DFT results

Task: estimate the r2SCAN result for Cu$_{4}$MnZr in F$\bar{4}$3m (remark: metallic, and in good metals electrons carry most of the heat).
Answer: Pugh ratio (K/G) 2.10, longitudinal sound velocity 5.32 km s⁻¹, shear wave velocity 2.87 km s⁻¹, mean sound velocity v$_{m}$ 3.21 km s⁻¹, T$_{D}$ 397 K and lower limit of lattice thermal conductivity 1.1 W/m-K